Relaxed structures from a DFT study of interstitial Si at the threading edge (a-type) dislocation in SiC (P63mc)

They can include metastable forms and reference structures, such as a clean host or a free molecule. Learned potentials proposed many of the starting structures, and made any amorphous part.

The defect in the perfect supercell (C240Si241, charge -2), relaxed in r2SCAN:
481
Lattice="15.3883 -15.992 0 15.3883 15.992 0 0 0 10.0766" pbc="T T T"
Si 13.83 -13.343 0.01
Si 12.304 -10.663 0.002
Si 18.514 -10.592 0.004
Si 10.768 -7.997 0.001
Si 20.019 -7.967 0.002
Si 23.083 -7.992 0.002
Si 9.232 -5.334 0
Si 12.31 -5.337 0
Si 15.384 -5.333 0.001
Si 18.46 -5.328 0.002
Si 21.538 -5.323 0.004
Si 24.604 -5.341 0.005
Si 10.776 -2.67 0
Si 13.848 -2.669 0.001
Si 16.919 -2.666 0.002
Si 19.99 -2.665 0.003
Si 23.059 -2.667 0.005
Si 26.12 -2.686 0.007
Si 6.237 0.004 0.004
Si 9.269 -0.003 0.001
Si 12.324 -0.004 0.002
Si 15.387 -0.003 0.003
Si 18.451 -0.001 0.004
Si 21.511 -0.002 0.006
Si 24.554 -0.006 0.009
Si 27.547 -0.024 0.038
Si 10.786 2.663 0.001
Si 13.854 2.664 0.002
Si 16.923 2.665 0.003
Si 19.993 2.666 0.003
Si 23.064 2.665 0.004
Si 26.137 2.663 0
Si 9.24 5.326 0.002
Si 12.313 5.324 0.003
Si 15.387 5.327 0.003
Si 18.462 5.329 0.003
Si 21.537 5.33 0.003
Si 24.613 5.331 0.003
Si 10.761 7.979 0.004
Si 13.843 7.986 0.004
Si 16.924 7.992 0.003
Si 20.003 7.994 0.002
Si 23.078 7.997 0.001
Si 12.276 10.618 0.009
Si 15.376 10.647 0.001
Si 18.463 10.655 0.002
Si 13.766 13.227 0.033
Si 16.906 13.314 0.011
C 30.756 -0.01 1.825
C 13.835 -13.32 1.886
C 16.954 -13.303 1.872
C 12.306 -10.662 1.891
C 15.387 -10.657 1.883
C 18.481 -10.636 1.889
C 10.769 -7.998 1.889
C 13.847 -7.998 1.888
C 16.925 -7.991 1.887
C 20.008 -7.983 1.889
C 6.156 -5.334 1.887
C 9.234 -5.335 1.888
C 12.31 -5.335 1.888
C 15.384 -5.331 1.888
C 18.459 -5.328 1.889
C 21.535 -5.327 1.891
C 24.605 -5.339 1.893
C 4.622 -2.67 1.881
C 7.702 -2.671 1.886
C 10.777 -2.671 1.888
C 13.848 -2.669 1.889
C 16.919 -2.666 1.89
C 19.991 -2.666 1.891
C 23.061 -2.67 1.893
C 26.129 -2.681 1.898
C 3.114 0.004 1.873
C 6.188 -0.004 1.889
C 9.252 -0.005 1.888
C 12.319 -0.004 1.889
C 15.386 -0.002 1.89
C 18.454 -0.001 1.891
C 21.521 -0.002 1.893
C 24.587 -0.008 1.897
C 27.639 -0.017 1.911
C 4.639 2.674 1.879
C 7.709 2.664 1.887
C 10.781 2.662 1.889
C 13.852 2.663 1.89
C 16.923 2.664 1.891
C 19.996 2.664 1.891
C 23.07 2.663 1.892
C 26.147 2.66 1.891
C 6.164 5.337 1.887
C 9.235 5.326 1.89
C 12.311 5.326 1.891
C 15.387 5.329 1.891
C 18.462 5.329 1.891
C 21.539 5.329 1.891
C 24.616 5.328 1.891
C 7.691 7.995 1.89
C 10.762 7.984 1.892
C 13.844 7.99 1.892
C 16.924 7.993 1.891
C 20.003 7.992 1.89
C 23.08 7.993 1.889
C 12.288 10.642 1.897
C 15.379 10.655 1.891
C 18.466 10.656 1.891
C 13.808 13.29 1.907
C 16.928 13.31 1.887
Si 15.394 -14.203 2.455
Si 13.849 -11.55 2.521
Si 16.936 -11.53 2.509
Si 9.23 -8.889 2.521
Si 12.309 -8.889 2.519
Si 15.387 -8.887 2.518
Si 18.469 -8.87 2.521
Si 21.541 -8.882 2.52
Si 7.693 -6.222 2.517
Si 10.77 -6.223 2.518
Si 13.847 -6.223 2.517
Si 16.922 -6.218 2.519
Si 19.999 -6.213 2.52
Si 23.069 -6.222 2.522
Si 6.158 -3.557 2.517
Si 9.236 -3.56 2.518
Si 12.311 -3.56 2.52
Si 15.384 -3.558 2.52
Si 18.455 -3.556 2.522
Si 21.528 -3.556 2.523
Si 24.596 -3.565 2.527
Si 1.551 -0.89 2.456
Si 4.642 -0.893 2.511
Si 7.714 -0.894 2.52
Si 10.783 -0.894 2.519
Si 13.851 -0.892 2.52
Si 16.92 -0.891 2.52
Si 19.988 -0.89 2.522
Si 23.056 -0.894 2.524
Si 26.12 -0.905 2.54
Si 29.196 -0.909 2.494
Si 3.095 1.783 2.501
Si 6.17 1.775 2.515
Si 9.243 1.772 2.519
Si 12.315 1.772 2.521
Si 15.387 1.773 2.522
Si 18.459 1.774 2.522
Si 21.532 1.773 2.523
Si 24.609 1.769 2.524
Si 27.686 1.767 2.522
Si 4.623 4.45 2.514
Si 7.697 4.44 2.517
Si 10.773 4.439 2.52
Si 13.849 4.44 2.52
Si 16.924 4.442 2.521
Si 20 4.441 2.52
Si 23.077 4.44 2.521
Si 26.156 4.438 2.519
Si 9.226 7.1 2.522
Si 12.304 7.102 2.523
Si 15.384 7.105 2.522
Si 18.462 7.106 2.522
Si 21.542 7.104 2.521
Si 10.753 9.76 2.523
Si 13.837 9.769 2.523
Si 16.922 9.773 2.519
Si 20.003 9.771 2.519
Si 12.277 12.418 2.538
Si 15.374 12.435 2.522
Si 18.469 12.436 2.521
C 15.395 -14.185 4.349
C 13.846 -11.549 4.416
C 16.936 -11.523 4.393
C 9.229 -8.889 4.415
C 12.306 -8.885 4.413
C 15.386 -8.883 4.414
C 18.467 -8.866 4.41
C 21.538 -8.883 4.414
C 7.694 -6.224 4.413
C 10.77 -6.224 4.413
C 13.846 -6.223 4.413
C 16.92 -6.218 4.413
C 19.996 -6.213 4.414
C 23.066 -6.225 4.416
C 6.161 -3.56 4.412
C 9.238 -3.561 4.413
C 12.312 -3.56 4.413
C 15.383 -3.558 4.414
C 18.454 -3.555 4.415
C 21.525 -3.556 4.416
C 24.595 -3.565 4.42
C 1.569 -0.9 4.35
C 4.648 -0.898 4.396
C 7.717 -0.898 4.41
C 10.783 -0.897 4.413
C 13.851 -0.895 4.414
C 16.919 -0.893 4.415
C 19.987 -0.892 4.416
C 23.054 -0.896 4.417
C 26.122 -0.905 4.426
C 29.195 -0.91 4.381
C 3.094 1.782 4.396
C 6.167 1.774 4.411
C 9.242 1.771 4.413
C 12.314 1.771 4.415
C 15.386 1.773 4.416
C 18.458 1.774 4.417
C 21.531 1.773 4.418
C 24.607 1.77 4.419
C 27.687 1.769 4.419
C 4.621 4.447 4.411
C 7.694 4.438 4.413
C 10.771 4.436 4.415
C 13.847 4.437 4.416
C 16.923 4.439 4.416
C 19.999 4.439 4.416
C 23.076 4.437 4.417
C 26.154 4.437 4.416
C 9.223 7.099 4.415
C 12.303 7.101 4.417
C 15.383 7.104 4.417
C 18.462 7.104 4.416
C 21.541 7.102 4.415
C 10.75 9.758 4.417
C 13.836 9.766 4.419
C 16.921 9.769 4.416
C 20.005 9.766 4.413
C 12.278 12.419 4.426
C 15.376 12.434 4.419
C 18.468 12.432 4.415
Si 0.01 0.004 4.895
Si 13.848 -13.337 5.035
Si 16.942 -13.303 4.997
Si 12.307 -10.662 5.038
Si 15.39 -10.663 5.041
Si 18.473 -10.642 5.03
Si 10.769 -8 5.038
Si 13.847 -8.001 5.038
Si 16.924 -7.994 5.037
Si 20.003 -7.987 5.038
Si 23.074 -8 5.04
Si 6.155 -5.334 5.037
Si 9.233 -5.335 5.037
Si 12.309 -5.336 5.038
Si 15.383 -5.334 5.038
Si 18.457 -5.33 5.039
Si 21.532 -5.33 5.04
Si 24.602 -5.34 5.043
Si 4.622 -2.668 5.038
Si 7.7 -2.671 5.036
Si 10.775 -2.672 5.037
Si 13.847 -2.671 5.038
Si 16.919 -2.669 5.039
Si 19.99 -2.668 5.04
Si 23.061 -2.671 5.043
Si 3.106 -0.004 4.999
Si 6.181 -0.007 5.03
Si 9.248 -0.007 5.037
Si 12.316 -0.006 5.038
Si 15.385 -0.004 5.039
Si 18.454 -0.003 5.04
Si 21.523 -0.004 5.042
Si 24.59 -0.009 5.044
Si 27.67 -0.012 5.04
Si 4.627 2.668 5.034
Si 7.702 2.66 5.037
Si 10.776 2.66 5.039
Si 13.849 2.661 5.04
Si 16.922 2.663 5.04
Si 19.996 2.662 5.041
Si 23.072 2.66 5.042
Si 26.151 2.658 5.044
Si 6.156 5.332 5.038
Si 9.23 5.324 5.039
Si 12.307 5.326 5.04
Si 15.385 5.328 5.04
Si 18.461 5.329 5.04
Si 21.539 5.327 5.04
Si 24.617 5.326 5.04
Si 10.759 7.984 5.041
Si 13.842 7.991 5.042
Si 16.922 7.994 5.04
Si 20.003 7.992 5.039
Si 23.08 7.992 5.039
Si 12.287 10.644 5.044
Si 15.378 10.658 5.043
Si 18.467 10.656 5.038
Si 13.826 13.313 5.04
Si 16.921 13.328 5.033
Si 26.133 -2.679 5.05
C 13.81 -13.276 6.931
C 17.009 -13.176 6.866
C 15.391 -10.666 6.93
C 12.292 -10.638 6.925
C 18.502 -10.596 6.913
C 10.765 -7.991 6.926
C 13.848 -7.997 6.927
C 16.926 -7.988 6.925
C 20.014 -7.968 6.924
C 23.079 -7.996 6.928
C 6.159 -5.336 6.926
C 9.234 -5.334 6.926
C 12.31 -5.335 6.926
C 15.384 -5.331 6.926
C 18.458 -5.327 6.927
C 21.535 -5.324 6.928
C 24.601 -5.341 6.93
C 4.625 -2.668 6.927
C 7.707 -2.672 6.925
C 10.78 -2.672 6.926
C 13.85 -2.67 6.926
C 16.919 -2.667 6.927
C 19.989 -2.666 6.928
C 23.057 -2.67 6.93
C 26.123 -2.684 6.936
C 3.246 -0.016 6.872
C 6.233 -0.005 6.913
C 9.269 -0.007 6.924
C 12.324 -0.005 6.926
C 15.387 -0.003 6.927
C 18.451 -0.002 6.928
C 21.51 -0.003 6.929
C 24.553 -0.009 6.928
C 27.571 -0.022 6.923
C 4.652 2.68 6.927
C 7.717 2.664 6.925
C 10.784 2.66 6.927
C 13.853 2.661 6.928
C 16.923 2.662 6.929
C 19.994 2.663 6.929
C 23.065 2.663 6.931
C 26.137 2.666 6.933
C 6.168 5.342 6.925
C 9.236 5.324 6.927
C 12.311 5.324 6.929
C 15.386 5.325 6.929
C 18.462 5.327 6.929
C 21.538 5.326 6.928
C 24.611 5.332 6.929
C 10.758 7.976 6.928
C 13.842 7.983 6.93
C 16.925 7.987 6.929
C 20.008 7.984 6.927
C 23.08 7.994 6.927
C 12.271 10.614 6.928
C 15.378 10.643 6.933
C 18.481 10.629 6.925
C 13.77 13.236 6.924
C 16.962 13.258 6.928
Si 0.075 0.045 7.119
Si 1.953 1.13 7.503
Si 15.406 -12.465 7.569
Si 12.287 -12.405 7.559
Si 18.531 -12.343 7.557
Si 10.761 -9.764 7.559
Si 13.851 -9.778 7.555
Si 16.933 -9.767 7.554
Si 20.029 -9.735 7.555
Si 9.23 -7.107 7.558
Si 12.309 -7.112 7.558
Si 15.386 -7.108 7.557
Si 18.465 -7.101 7.558
Si 21.546 -7.094 7.56
Si 26.137 -4.46 7.564
Si 4.618 -4.445 7.554
Si 7.697 -4.446 7.557
Si 10.773 -4.447 7.557
Si 13.847 -4.446 7.558
Si 16.921 -4.443 7.558
Si 19.995 -4.441 7.56
Si 23.069 -4.443 7.561
Si 3.08 -1.766 7.56
Si 6.17 -1.778 7.553
Si 9.245 -1.781 7.557
Si 12.314 -1.781 7.558
Si 15.384 -1.779 7.559
Si 18.454 -1.778 7.56
Si 21.523 -1.779 7.562
Si 24.59 -1.784 7.564
Si 27.66 -1.796 7.573
Si 4.731 0.89 7.559
Si 7.743 0.886 7.554
Si 10.793 0.884 7.559
Si 13.854 0.885 7.559
Si 16.919 0.887 7.56
Si 19.984 0.887 7.561
Si 23.039 0.886 7.563
Si 26.072 0.878 7.561
Si 28.971 0.98 7.646
Si 12.316 3.55 7.56
Si 6.185 3.566 7.558
Si 9.246 3.551 7.559
Si 15.387 3.551 7.561
Si 18.459 3.552 7.561
Si 21.532 3.552 7.561
Si 24.605 3.555 7.562
Si 7.702 6.222 7.559
Si 10.769 6.207 7.56
Si 13.847 6.211 7.561
Si 16.924 6.214 7.56
Si 20.003 6.214 7.56
Si 23.076 6.218 7.56
Si 9.225 8.877 7.561
Si 12.291 8.855 7.563
Si 15.383 8.871 7.561
Si 18.471 8.868 7.56
Si 21.543 8.882 7.558
Si 13.8 11.487 7.561
Si 16.948 11.508 7.559
Si 15.348 13.94 7.635
C 0.768 0.608 8.841
C 2.044 1.171 9.331
C 18.571 -12.312 9.447
C 20.045 -9.719 9.449
C 6.17 -1.776 9.45
C 4.769 0.911 9.449
C 7.761 0.892 9.449
C 6.204 3.577 9.448
C 15.413 -12.461 9.459
C 12.292 -12.431 9.452
C 10.763 -9.77 9.454
C 13.85 -9.779 9.451
C 16.938 -9.762 9.451
C 9.23 -7.109 9.453
C 12.309 -7.112 9.452
C 15.385 -7.106 9.451
C 18.467 -7.099 9.452
C 21.553 -7.088 9.453
C 26.136 -4.463 9.459
C 4.614 -4.441 9.45
C 7.696 -4.446 9.451
C 10.773 -4.447 9.452
C 13.847 -4.444 9.453
C 16.921 -4.441 9.453
C 19.996 -4.439 9.454
C 23.071 -4.44 9.456
C 3.066 -1.754 9.451
C 9.244 -1.781 9.451
C 12.315 -1.78 9.452
C 15.384 -1.778 9.453
C 18.454 -1.776 9.454
C 21.522 -1.777 9.456
C 24.586 -1.783 9.459
C 27.646 -1.805 9.469
C 10.8 0.887 9.452
C 13.857 0.888 9.453
C 16.919 0.889 9.454
C 19.981 0.89 9.455
C 23.031 0.89 9.457
C 26.052 0.885 9.455
C 28.984 0.891 9.521
C 9.256 3.554 9.452
C 12.32 3.551 9.453
C 15.389 3.552 9.454
C 18.459 3.554 9.454
C 21.529 3.555 9.455
C 24.6 3.557 9.455
C 7.711 6.228 9.453
C 10.774 6.208 9.454
C 13.85 6.211 9.455
C 16.925 6.215 9.455
C 20 6.217 9.455
C 23.074 6.221 9.454
C 9.229 8.878 9.455
C 12.293 8.85 9.456
C 15.383 8.869 9.455
C 18.465 8.876 9.454
C 21.54 8.884 9.453
C 13.799 11.474 9.455
C 16.926 11.531 9.452
C 15.286 14.025 9.513
Si 30.48 -0.151 10.013
Si 17.047 -13.205 10.071
Si 15.396 -10.671 10.071
Si 13.849 -8.002 10.075
Si 16.927 -7.991 10.075
Si 6.153 -5.33 10.075
Si 4.613 -2.657 10.069
Si 7.701 -2.669 10.074
Si 3.238 0.027 10.073
Si 4.671 2.695 10.066
Si 7.724 2.668 10.075
Si 6.175 5.347 10.075

The defect in the perfect supercell (C240Si241, charge +2), relaxed in r2SCAN:
481
Lattice="15.3883 -15.992 0 15.3883 15.992 0 0 0 10.0766" pbc="T T T"
Si 13.807 -13.308 0.031
Si 16.998 -13.177 0.015
Si 12.295 -10.648 0.003
Si 10.765 -7.992 0
Si 23.08 -7.994 0.001
Si 18.458 -5.325 -0.001
Si 21.534 -5.326 0.004
Si 24.601 -5.342 0.009
Si 16.919 -2.665 0
Si 19.989 -2.666 0.004
Si 23.057 -2.671 0.01
Si 26.115 -2.689 0.02
Si 30.436 -0.196 0.006
Si 3.244 -0.014 0.014
Si 15.386 -0.002 0.001
Si 18.453 -0.001 0.004
Si 21.514 -0.003 0.008
Si 24.559 -0.008 0.018
Si 13.852 2.661 0.001
Si 16.922 2.662 0.003
Si 19.993 2.663 0.005
Si 23.061 2.665 0.008
Si 26.128 2.669 0.009
Si 9.238 5.327 -0.001
Si 12.311 5.323 0.002
Si 15.386 5.323 0.004
Si 18.462 5.325 0.004
Si 21.536 5.328 0.004
Si 24.608 5.335 0.004
Si 10.759 7.977 0.006
Si 13.842 7.979 0.007
Si 16.925 7.982 0.005
Si 20.004 7.987 0.003
Si 23.078 7.995 0.001
Si 12.273 10.615 0.017
Si 15.376 10.633 0.009
Si 18.47 10.641 0.003
Si 16.922 13.281 0.031
Si 27.553 -0.023 0.059
Si 13.756 13.214 0.059
C 30.764 -0.008 1.843
C 13.83 -13.313 1.895
C 16.945 -13.312 1.865
C 12.303 -10.658 1.891
C 15.382 -10.656 1.877
C 18.476 -10.642 1.878
C 10.766 -7.996 1.888
C 13.844 -7.995 1.884
C 16.923 -7.991 1.883
C 20.006 -7.987 1.885
C 23.078 -7.997 1.889
C 6.154 -5.336 1.885
C 9.231 -5.334 1.886
C 12.307 -5.332 1.886
C 15.383 -5.33 1.886
C 18.459 -5.329 1.887
C 21.536 -5.329 1.891
C 24.608 -5.338 1.897
C 4.619 -2.673 1.877
C 7.699 -2.67 1.882
C 10.773 -2.668 1.884
C 13.847 -2.667 1.886
C 16.92 -2.666 1.888
C 19.994 -2.666 1.892
C 23.066 -2.669 1.898
C 26.135 -2.678 1.909
C 3.101 0.007 1.865
C 6.179 -0.001 1.877
C 9.246 -0.002 1.882
C 12.315 -0.002 1.886
C 15.386 -0.001 1.889
C 18.457 -0.001 1.891
C 21.527 -0.002 1.896
C 24.596 -0.007 1.905
C 27.655 -0.016 1.932
C 4.632 2.673 1.87
C 7.704 2.665 1.881
C 10.777 2.663 1.886
C 13.85 2.663 1.889
C 16.923 2.664 1.891
C 19.997 2.664 1.893
C 23.072 2.663 1.895
C 26.148 2.663 1.897
C 6.161 5.336 1.882
C 9.234 5.328 1.887
C 12.309 5.327 1.89
C 15.386 5.328 1.892
C 18.462 5.328 1.892
C 21.539 5.328 1.892
C 24.614 5.329 1.892
C 10.763 7.987 1.894
C 13.844 7.989 1.895
C 16.924 7.991 1.893
C 20.003 7.99 1.89
C 23.079 7.993 1.889
C 12.292 10.646 1.905
C 15.38 10.653 1.897
C 18.465 10.653 1.891
C 13.814 13.298 1.932
C 16.93 13.303 1.895
Si 15.38 -14.186 2.454
Si 13.839 -11.532 2.523
Si 16.933 -11.509 2.501
Si 9.228 -8.885 2.521
Si 12.303 -8.877 2.519
Si 15.383 -8.871 2.514
Si 18.468 -8.861 2.514
Si 21.543 -8.878 2.517
Si 7.696 -6.224 2.518
Si 10.77 -6.219 2.518
Si 13.845 -6.215 2.517
Si 16.921 -6.211 2.517
Si 19.998 -6.21 2.52
Si 23.069 -6.222 2.525
Si 6.166 -3.564 2.514
Si 9.24 -3.559 2.516
Si 12.312 -3.555 2.517
Si 15.384 -3.552 2.519
Si 18.456 -3.552 2.521
Si 21.527 -3.555 2.526
Si 24.595 -3.565 2.534
Si 1.56 -0.91 2.454
Si 4.657 -0.904 2.501
Si 7.72 -0.897 2.513
Si 10.784 -0.893 2.516
Si 13.851 -0.89 2.519
Si 16.921 -0.889 2.521
Si 19.989 -0.89 2.525
Si 23.056 -0.895 2.531
Si 29.193 -0.913 2.53
Si 3.104 1.791 2.493
Si 6.176 1.778 2.507
Si 9.246 1.774 2.515
Si 12.315 1.774 2.519
Si 15.387 1.774 2.521
Si 18.458 1.774 2.523
Si 21.53 1.774 2.526
Si 24.602 1.773 2.53
Si 27.674 1.777 2.533
Si 7.7 4.443 2.515
Si 10.774 4.438 2.519
Si 13.849 4.438 2.522
Si 16.924 4.438 2.523
Si 19.999 4.439 2.524
Si 23.073 4.44 2.525
Si 26.149 4.445 2.524
Si 4.627 4.456 2.508
Si 9.227 7.102 2.522
Si 12.304 7.1 2.524
Si 15.384 7.1 2.525
Si 18.463 7.101 2.523
Si 21.541 7.102 2.522
Si 10.752 9.758 2.53
Si 13.837 9.759 2.529
Si 16.924 9.761 2.525
Si 20.008 9.762 2.52
Si 15.376 12.418 2.533
Si 18.477 12.421 2.524
Si 26.116 -0.908 2.553
Si 12.271 12.412 2.553
C 15.399 -14.168 4.348
C 1.585 -0.903 4.348
C 13.845 -11.541 4.417
C 16.935 -11.512 4.381
C 9.23 -8.886 4.415
C 12.306 -8.88 4.412
C 15.385 -8.877 4.408
C 18.468 -8.864 4.404
C 21.54 -8.881 4.411
C 7.695 -6.223 4.412
C 10.77 -6.22 4.412
C 13.846 -6.218 4.411
C 16.922 -6.214 4.41
C 19.999 -6.211 4.412
C 23.072 -6.221 4.418
C 6.162 -3.56 4.408
C 9.238 -3.558 4.409
C 12.311 -3.556 4.411
C 15.384 -3.554 4.412
C 18.458 -3.553 4.414
C 21.532 -3.554 4.419
C 24.605 -3.56 4.428
C 4.655 -0.901 4.381
C 7.716 -0.896 4.402
C 10.782 -0.893 4.409
C 13.851 -0.891 4.412
C 16.922 -0.89 4.415
C 19.994 -0.89 4.418
C 23.066 -0.893 4.423
C 26.143 -0.898 4.44
C 29.244 -0.884 4.438
C 3.092 1.784 4.386
C 6.166 1.776 4.403
C 9.24 1.774 4.409
C 12.313 1.774 4.413
C 15.386 1.775 4.415
C 18.46 1.775 4.417
C 21.535 1.774 4.42
C 24.612 1.772 4.424
C 27.69 1.776 4.427
C 4.621 4.45 4.403
C 7.695 4.441 4.409
C 10.771 4.439 4.413
C 13.847 4.439 4.416
C 16.924 4.44 4.417
C 20 4.439 4.418
C 23.077 4.439 4.419
C 26.154 4.441 4.419
C 9.226 7.104 4.415
C 12.305 7.103 4.418
C 15.384 7.104 4.419
C 18.463 7.104 4.417
C 21.542 7.103 4.416
C 10.757 9.765 4.422
C 13.84 9.768 4.424
C 16.924 9.768 4.42
C 20.007 9.766 4.413
C 12.293 12.431 4.44
C 15.383 12.432 4.427
C 18.472 12.431 4.417
Si 0.063 0.036 4.831
Si 13.833 -13.315 5.027
Si 16.947 -13.274 4.96
Si 12.297 -10.649 5.037
Si 15.384 -10.643 5.029
Si 18.48 -10.629 5.016
Si 10.765 -7.993 5.037
Si 13.843 -7.988 5.034
Si 16.924 -7.983 5.032
Si 20.008 -7.98 5.033
Si 23.079 -7.995 5.039
Si 6.159 -5.34 5.035
Si 9.234 -5.334 5.035
Si 12.308 -5.33 5.036
Si 15.383 -5.326 5.036
Si 18.46 -5.324 5.037
Si 21.535 -5.327 5.041
Si 24.607 -5.338 5.047
Si 4.631 -2.678 5.029
Si 7.706 -2.673 5.031
Si 10.777 -2.669 5.034
Si 13.849 -2.666 5.037
Si 16.921 -2.664 5.039
Si 19.993 -2.665 5.042
Si 23.064 -2.669 5.048
Si 3.134 -0.009 4.96
Si 6.193 -0.004 5.015
Si 9.253 -0.004 5.031
Si 12.318 -0.003 5.036
Si 15.387 -0.001 5.039
Si 18.456 -0.001 5.041
Si 21.526 -0.002 5.045
Si 24.594 -0.004 5.05
Si 4.638 2.676 5.017
Si 7.71 2.667 5.03
Si 10.779 2.663 5.036
Si 13.851 2.662 5.039
Si 16.923 2.662 5.041
Si 19.995 2.663 5.043
Si 23.068 2.664 5.045
Si 26.14 2.669 5.047
Si 6.164 5.339 5.031
Si 9.236 5.328 5.036
Si 12.31 5.325 5.04
Si 15.386 5.325 5.041
Si 18.461 5.325 5.042
Si 21.537 5.327 5.042
Si 24.61 5.332 5.041
Si 10.764 7.986 5.043
Si 13.843 7.985 5.044
Si 16.924 7.985 5.042
Si 20.004 7.986 5.039
Si 23.079 7.993 5.039
Si 12.293 10.643 5.049
Si 15.382 10.643 5.047
Si 18.47 10.644 5.037
Si 16.929 13.307 5.027
Si 26.137 -2.677 5.061
Si 27.673 0.004 5.051
Si 13.84 13.304 5.051
C 16.974 -13.181 6.84
C 3.228 -0.033 6.84
C 13.811 -13.281 6.93
C 15.387 -10.651 6.921
C 12.293 -10.637 6.924
C 18.49 -10.598 6.904
C 10.764 -7.99 6.925
C 13.845 -7.991 6.923
C 16.924 -7.984 6.921
C 20.011 -7.973 6.921
C 23.078 -7.995 6.927
C 6.158 -5.336 6.924
C 9.233 -5.332 6.923
C 12.309 -5.331 6.924
C 15.384 -5.328 6.924
C 18.459 -5.326 6.925
C 21.537 -5.325 6.928
C 24.606 -5.338 6.934
C 4.626 -2.672 6.921
C 7.705 -2.673 6.92
C 10.777 -2.67 6.922
C 13.848 -2.667 6.924
C 16.921 -2.665 6.926
C 19.993 -2.666 6.93
C 23.064 -2.669 6.935
C 26.134 -2.678 6.948
C 6.224 -0.011 6.903
C 9.26 -0.005 6.918
C 12.32 -0.003 6.923
C 15.387 -0.002 6.926
C 18.455 -0.002 6.929
C 21.521 -0.003 6.932
C 24.574 -0.008 6.936
C 27.612 -0.014 6.94
C 4.632 2.673 6.917
C 7.708 2.664 6.919
C 10.778 2.662 6.924
C 13.85 2.662 6.927
C 16.923 2.663 6.929
C 19.995 2.663 6.931
C 23.067 2.663 6.934
C 26.139 2.666 6.938
C 6.162 5.339 6.92
C 9.234 5.327 6.924
C 12.309 5.325 6.928
C 15.385 5.325 6.93
C 18.462 5.326 6.93
C 21.538 5.327 6.93
C 24.612 5.332 6.93
C 10.76 7.982 6.93
C 13.842 7.985 6.933
C 16.924 7.987 6.931
C 20.006 7.985 6.928
C 23.079 7.994 6.927
C 12.279 10.627 6.935
C 15.378 10.644 6.938
C 18.479 10.634 6.924
C 13.793 13.26 6.94
C 16.948 13.271 6.93
Si 0.09 0.052 7.116
Si 18.528 -12.328 7.535
Si 16.929 -9.748 7.55
Si 20.03 -9.732 7.549
Si 6.179 -1.787 7.549
Si 4.744 0.886 7.535
Si 7.745 0.888 7.548
Si 2.059 1.188 7.451
Si 12.265 -12.391 7.559
Si 15.378 -12.415 7.55
Si 10.753 -9.757 7.56
Si 13.839 -9.758 7.553
Si 9.227 -7.106 7.557
Si 12.304 -7.103 7.556
Si 15.383 -7.098 7.554
Si 18.465 -7.095 7.555
Si 21.546 -7.094 7.558
Si 4.624 -4.458 7.553
Si 26.137 -4.461 7.572
Si 7.699 -4.449 7.554
Si 10.772 -4.444 7.555
Si 13.846 -4.44 7.556
Si 16.921 -4.438 7.557
Si 19.996 -4.439 7.56
Si 23.069 -4.443 7.565
Si 3.093 -1.798 7.55
Si 9.246 -1.781 7.553
Si 12.315 -1.779 7.556
Si 15.385 -1.777 7.558
Si 18.455 -1.776 7.56
Si 21.524 -1.778 7.565
Si 24.59 -1.785 7.573
Si 27.658 -1.799 7.59
Si 10.792 0.886 7.554
Si 13.854 0.886 7.558
Si 16.921 0.887 7.56
Si 19.986 0.887 7.563
Si 23.044 0.888 7.568
Si 26.075 0.887 7.572
Si 12.316 3.549 7.558
Si 15.387 3.549 7.56
Si 18.458 3.55 7.562
Si 6.187 3.569 7.55
Si 9.248 3.554 7.554
Si 21.529 3.552 7.563
Si 24.595 3.56 7.565
Si 7.704 6.224 7.556
Si 10.771 6.209 7.56
Si 13.847 6.207 7.562
Si 16.924 6.208 7.562
Si 20 6.21 7.561
Si 23.072 6.219 7.561
Si 9.226 8.878 7.563
Si 12.294 8.854 7.567
Si 15.383 8.86 7.565
Si 18.47 8.86 7.561
Si 21.542 8.877 7.558
Si 13.806 11.479 7.572
Si 16.946 11.487 7.56
Si 28.954 1.011 7.68
Si 15.353 13.909 7.68
C 0.821 0.474 8.836
C 1.956 1.129 9.267
C 15.393 -12.463 9.446
C 18.523 -12.362 9.432
C 13.843 -9.776 9.447
C 16.928 -9.767 9.445
C 20.027 -9.743 9.443
C 12.306 -7.11 9.45
C 15.383 -7.106 9.448
C 18.463 -7.103 9.449
C 4.611 -4.446 9.447
C 7.693 -4.447 9.448
C 10.77 -4.445 9.449
C 13.845 -4.443 9.45
C 3.059 -1.76 9.446
C 6.162 -1.78 9.444
C 9.238 -1.78 9.447
C 12.311 -1.779 9.45
C 4.713 0.898 9.432
C 7.734 0.891 9.441
C 10.787 0.887 9.448
C 6.184 3.568 9.441
C 9.245 3.553 9.448
C 7.703 6.223 9.45
C 12.289 -12.428 9.453
C 10.76 -9.769 9.454
C 9.227 -7.108 9.451
C 21.547 -7.098 9.452
C 26.141 -4.459 9.466
C 16.92 -4.442 9.451
C 19.997 -4.442 9.454
C 23.072 -4.444 9.459
C 15.383 -1.778 9.452
C 18.456 -1.777 9.454
C 21.527 -1.778 9.459
C 24.594 -1.783 9.467
C 27.662 -1.797 9.487
C 13.852 0.887 9.452
C 16.92 0.887 9.454
C 19.987 0.888 9.457
C 23.045 0.888 9.461
C 26.078 0.886 9.467
C 29.033 0.9 9.543
C 12.315 3.55 9.452
C 15.387 3.551 9.454
C 18.459 3.552 9.456
C 21.532 3.553 9.457
C 24.603 3.557 9.459
C 10.77 6.209 9.454
C 13.848 6.21 9.456
C 16.924 6.213 9.456
C 20 6.215 9.455
C 23.073 6.219 9.455
C 9.228 8.878 9.457
C 12.294 8.855 9.46
C 15.383 8.868 9.459
C 18.464 8.873 9.455
C 21.538 8.882 9.452
C 13.806 11.482 9.467
C 16.926 11.527 9.453
C 15.296 14.032 9.543
Si 15.382 -10.647 10.068
Si 18.494 -10.598 10.073
Si 13.845 -7.99 10.073
Si 16.922 -7.982 10.072
Si 20.011 -7.972 10.074
Si 6.158 -5.337 10.074
Si 9.234 -5.334 10.074
Si 12.309 -5.331 10.074
Si 15.383 -5.326 10.074
Si 4.627 -2.678 10.068
Si 7.706 -2.675 10.071
Si 10.777 -2.67 10.073
Si 13.848 -2.666 10.075
Si 6.227 -0.008 10.072
Si 9.262 -0.005 10.072
Si 12.32 -0.003 10.075
Si 4.664 2.691 10.062
Si 7.72 2.668 10.07
Si 10.783 2.662 10.075
Si 6.171 5.347 10.071
